{"compound": "Mo(110) surface with a 1/2 ML (2×1) oxygen overlayer in threefold sites", "system": "surface Mo atom (bonded to 2 O and 10 Mo, and to F of the adsorbate; 1.1 Å below the adsorbate-free surface's top heavy atom) beside the adsorbed product of the step WF6 → WF5* + F*, coverage = 0.89/nm2", "method": "r2SCAN+rVV10", "remark": "the product may have lower forms", "minimum Mo–O bond length [Å]": 2.03, "distance from Mo to its farthest bonded O neighbor [Å]": 2.05, "smallest bond length d(Mo–Mo) [Å]": 2.67, "maximum Mo–Mo bond length [Å]": 3.19, "Mo–F bond length to the adsorbate [Å]": 2.29}